Simulation summary

Li5NCl2 (R-3m), at 300 K; DFT-r2SCAN; phonon frequency below which 50% of the heat is carried for a grain size of 100 nm: 114 cm⁻¹; phonon frequency below which 90% of the heat is carried for a grain size of 100 nm: 276 cm⁻¹
orthorhombic Cs2Pt3S4 (Fmmm), at 300 K; r2SCAN+rVV10; phonon frequency below which 50% of the heat is carried for a grain size of 100 nm: 72 cm⁻¹; phonon frequency below which 90% of the heat is carried for a grain size of 100 nm: 150 cm⁻¹